DFT results

Formula; Symmetry; Case; Method; Remark; Result
Cu1 Sb1 Sr1(11-20) surface; P6_3/mmc, no. 194; 6.7 Å film; PBEsol; -; E_vac − E_CBM 3.56 eV
NbMoS2Se2; P-6m2; neutral Mo vacancy, 24-atom cell, from the pure elements; MACE-MPA-0 (machine-learned potential); doubtful: it includes the strain energy of another functional's geometry; formation energy 3.97 eV